DFT results

At the r2SCAN+rVV10 level, the removal of one surface atom as SiBr(g) on 7.5 Br/nm² adsorbed on the initially bare 4H-SiC (11-20) surface (surface area of 1.07 nm² per cell) (remark: not checked against measurements; an upper bound) shows an E_removal (easiest site found, any ligands from the surface) of 4.49 eV.
At the rev-vdW-DF2//r2SCAN+rVV10 level, the removal of one surface atom as AsF3(g) on F-covered GaAs(110) at a coverage of 4.4 F atoms/nm², starting from the clean surface (surface area of 1.35 nm² per cell) (remark: not checked against measurements; a rebuilt layer, which a real surface needn't reach; an upper bound) shows an E_removal (easiest site found, any ligands from the surface) of 3.62 eV.
At the RPBE//r2SCAN+rVV10 level, the removal of one surface atom as H2O(g) on (-111) surface of monoclinic ZrO2, bare at first, then loaded with 10.5 HBr per nm² (surface area of 1.33 nm² per cell) (remark: not checked against measurements; a rebuilt layer, which a real surface needn't reach; an upper bound) shows an E_removal (easiest site found, any ligands from the surface) of -0.35 eV.
At the HSE06//r2SCAN+rVV10 level, the removal of one surface atom as GeF2(g) on Ge(100)-(2×1) passivated with one Cl per dimer atom, in which 1.6 Cl/nm² have been swapped for F (surface area of 1.28 nm² per cell) (remark: not checked against measurements; an upper bound) shows an E_removal (easiest site found, any ligands from the surface) of 2.54 eV.
At the rev-vdW-DF2//r2SCAN+rVV10 level, the removal of one surface atom as Zr(g) on initially bare ZrN(100), after adsorbing 28.6 O per nm² (0.84 nm² cell) (remark: not checked against measurements; a rebuilt layer, which a real surface needn't reach; an upper bound; the slab may be too thin) shows an E_removal (easiest site found, any ligands from the surface) of 14.68 eV.
At the r2SCAN+rVV10 level, the removal of one surface atom as GeO(g) on initially bare Si0.5Ge0.5(100), with buckled dimers (p(2×2)), after adsorbing 19.6 O per nm² (1.23 nm² cell) (remark: not checked against measurements; a rebuilt layer, which a real surface needn't reach; an upper bound; one random arrangement of the alloy) shows an E_removal (easiest site found, any ligands from the surface) of 3.88 eV.
At the r2SCAN+rVV10 level, the removal of one surface atom as CO2(g) on diamond(100)-(2×1), with one H on each dimer atom, after adsorbing 2.0 O per nm² (1.01 nm² cell) (remark: not checked against measurements; a rebuilt layer, which a real surface needn't reach; an upper bound) shows an E_removal (easiest site found, any ligands from the surface) of 2.20 eV.
At the RPBE//r2SCAN+rVV10 level, the removal of one surface atom as H2O(g) on (1-102)-oriented α-Al2O3 with 6.6 HF/nm² adsorbed on a previously adsorbate-free surface (surface area of 1.22 nm² per cell) (remark: not checked against measurements; an upper bound) shows an E_removal (easiest site found, any ligands from the surface) of 1.80 eV.
At the RPBE//r2SCAN+rVV10 level, the removal of one surface atom as SiS(g) on initially bare Si(100), with buckled dimers (p(2×2)), after adsorbing 1.7 S per nm² (1.18 nm² cell) (remark: not checked against measurements; an upper bound) shows an E_removal (easiest site found, any ligands from the surface) of 3.58 eV.